Computed values

near-interface N_O defect in a-Al2O3/In2O3(001) (bixbyite), located in bixbyite-type In2O3 at a distance of 2.5 Å from interface 1; r²SCAN (remark: one site in one model; shallow levels aren't counted; includes a wider rearrangement of the stack; a more oxidized form may be more stable); stable charge with the Fermi level at the VBM of bixbyite In2O3 5 e